First-principles data

## WTaZrSi6 (#3)
PET-MAD-S 1.6 (machine-learned potential) results
cell volume per atom: 14.6 Å^3/atom

## TiAl2PbO6 (#121)
AM05 results
theoretical E_gap: 0.88 eV